crystal; symmetry; system; method; remark; result
Mo_ads on the Mo/Si-terminated (110) surface of MoSi₂ (C11b); -; bulk-truncated surface; PBEsol; "the same calculation in r2SCAN missed its lab check on pure metals' adatoms; its lowest form is Mo on Si's site plus Si adatom; this ideal face wouldn't be stable in equilibrium"; "activation energy for migration along [1̄10] 1.80 eV; migration energy in the [1̄10] direction referenced to the lowest metastable state on the path 0.33 eV; migration energy barrier transverse to [1̄10] 1.72 eV; E_TS − E(lowest metastable state) on the migration path across [1̄10] 0.24 eV"
gaseous NbCl; -; name: niobium monochloride; binary-encounter-Bethe (BEB) theory on G0W0 levels//ωB97X-D3(BJ); not checked against measurements; "peak electron-impact total ionization cross section (TICS) 10.8 Å²; energy of the electron-impact ionisation cross-section maximum 58 eV"
Al(N(CH3)2)2(Me-amd) adsorbed on Al/Ru-terminated RuAl(110); -; Me-amd: N,N'-dimethylacetamidinate; detailed balance with unit sticking on rev-vdW-DF2; this method missed its lab check on binding energies; "base-10 logarithm of the desorption rate constant in s⁻¹ at 200 °C -5.3; base-10 logarithm of the desorption rate constant in s⁻¹ at 300 °C -0.3; base-10 logarithm of the desorption rate constant in s⁻¹ at 400 °C 3.1"
a-In-Zn-O (cation ratio In:Zn = 5:1); -; "O atom (bonded to 3 In; 2.69 Å from the defect) at two interstitial H from a split H2 (charge 0; as one H on metal and a hydroxyl; the metals nearest to either H are In at 1.8 Å, Zn at 2.3 Å, In at 2.6 Å, In at 2.8 Å and In at 3.2 Å)"; LAK on r2SCAN geometries; "such values missed their lab check; a learned potential made the glass"; C_Q(¹⁷O) 2.62 MHz
reaction Cu(hfac)2* → Cu(hfac)* + hfac* on Al-terminated θ-CuAl2(001) precovered with 10.9 H per nm²; -; 1.83 nm² cell, hfac: hexafluoroacetylacetonate; optB88-vdW//rev-vdW-DF2; "the same calculation in rev-vdW-DF2 missed its lab check on clean surfaces' barriers; the surface itself rearranges; the layer rearranges into a higher form than its reference, and a lower one may exist; it may split as it lands; the saddle has no imaginary mode on a rigid slab"; activation energy from the adsorbed reactant 0.06 eV
diffusion of H toward the bulk at the Si/Ti-terminated TiSi(210) surface; -; axes b < c < a, 1.0 H atoms/nm², from its most stable site on the surface to that up to 2.15 Å deep, no tunneling; rev-vdW-DF2 + harmonic transition-state theory; not checked against measurements; "log₁₀[k(200 °C)/s⁻¹] 7.6; log₁₀[k(300 °C)/s⁻¹] 8.5; log₁₀[k(400 °C)/s⁻¹] 9.2"
RhAl; Pm3̄m, #221; dissolved Ir, chemical potentials bounded by the elemental phases or spontaneous vacancy formation, competing compounds not considered; PBEsol on r2SCAN geometries; "the same calculation in r2SCAN missed its lab check; this route is in doubt"; "activation energy for Al-vacancy-mediated diffusion at equilibrium under Rh-rich conditions, referenced to the most stable site 2.85 eV; equilibrium activation energy Q for diffusion via Al vacancies in the Al-rich limit, measured from its lowest-energy site 8.66 eV"
HfZrO₄; Pc, #7; W substituting for Hf adjacent to C substituting for O, polar orthorhombic phase, Hf and Zr in alternate (001) planes, charge -1, spin 1/2, on the O site with 1 Hf and 2 Zr at a mean 2.11 Å, about C1 symmetry, nucleus: Zr with 6 O at 2.10 to 2.28 Å and 1 C at 2.15 Å, 3.53 Å from the atom with the most spin; PBEsol on HSE06 geometries; "hardly checked against measurements for such a metal; the isotropic part is numerically unsure by about 3 MHz; the isotropic part lacks core polarization"; isotropic ⁹¹Zr HFCC 5.72 MHz
monoclinic HfO2; P21/c; La on Hf's site next to N on O's site, charge -1, spin 1/2, on the O site with 4 Hf at a mean 2.20 Å, about C1 symmetry, nucleus: Hf with 6 O at 2.04 to 2.32 Å and 1 N at 2.17 Å, 2.17 Å from the atom with the most spin; r2SCAN on HSE06 geometries; this charge is never the stable one; net spin within the atom's Voronoi cell -0.004 electrons
HfN; Fm3̄m, #225; P interstitial migration, in its equilibrium configuration P kicks out a host N atom and occupies its site; r2SCAN+rVV10 + harmonic transition-state theory on rescaled r2SCAN geometries and vibrations; "not checked against measurements; the small cell strains the interstitial, raising its energy; the small cell strains the saddle, raising its energy; most of the impurity would be trapped at vacancies, so a measured diffusivity would be lower"; "common logarithm of the diffusion constant in m² s⁻¹ at 100 °C -50.1; common logarithm of the diffusion constant in m² s⁻¹ at 400 °C -30.6; common logarithm of the diffusion constant in m² s⁻¹ at 800 °C -21.6; diffusion activation energy Q (from the slope of the Arrhenius plot at 400 °C) 3.24 eV; log₁₀[D₀/(m² s⁻¹)] at 400 °C -6.4"
AlN(0001) fully capped at the top Al atoms by NH₂ (three in four) and NH₃ (one in four); -; recoil ejection of NH2 from the surface, single trajectory, recoil energy 5.31 eV, whole NH₂ group kicked along the outward surface normal, 1 N–Al bond to the surface, group's N atom 0.57 Å below the topmost atom, 1.00 nm² cell, 0 K; r2SCAN molecular dynamics; -; "sphere-integrated magnetic moment on the NH₂ fragment after 75.41 fs 0.39 Bohr magnetons; sphere-integrated magnetic moment on the NH₂ fragment after 93.41 fs 0.38 Bohr magnetons"
V_O with 2 added H near the m-HfO₂(001)/a-SiO₂ interface; -; z = 2.5 Å into m-HfO₂, with z = 0 at interface 1; r2SCAN; "one site in one model; not checked against measurements"; binding energy (positive if bound) relative to 2 free H atoms (Fermi level at the CBM of monoclinic HfO2) 5.73 eV
reaction Ru(cymene)(chd)* + O* → Ru(cyclo[C(C(CH3)2)CHCHC(CH3)CHCH])(chd)* + OH* on Ru(10-11); -; chd: 1,3-cyclohexadiene, cymene: p-cymene; harmonic transition-state theory on optB88-vdW//rev-vdW-DF2; "the same calculation in rev-vdW-DF2 missed its lab check on barriers; an adsorbate's ring lies on the surface, and has nearly left its metal"; lg(k_rev/s⁻¹) at 300 °C, site-normalised, unit coverages -24.0
hexagonal La2O3; P-3m1; Ti on La's site, net spin 0 μB at charge -1 and 1 μB at charge -2; DD-r2SCAN + one-dimensional multiphonon theory with HSE06 coupling; "the spin is unsure; a lower electronic state was found; such values missed their lab check badly, and real capture can be far faster"; direct MPE electron capture cross section at 300 K (initial charge -1) 6.6e-17 cm²
CO/m-ZrO₂(1̄11), hydroxylated (terminal OH: 2.3 nm⁻², bridging OH: 2.3 nm⁻², H₂O: 2.3 nm⁻²); -; 0.75 intact molecules per nm²; r2SCAN+rVV10; -; "total Bader charge summed over the adsorbate atoms, net of nuclear charge 0.00 e; ΔE_vac on adsorption -0.11 eV"
an O vacancy with added N near the interface of amorphous Al2O3 on bixbyite In2O3(001); -; 0.1 Å into the amorphous Al2O3 from interface 1; r2SCAN; "one site in one model; includes a wider rearrangement of the stack; the defect moves or rebonds away from this site; not checked against measurements"; E_bind of N (isolated-atom reference, positive = stable against loss of the atom), same charge +1 with and without the atom 3.33 eV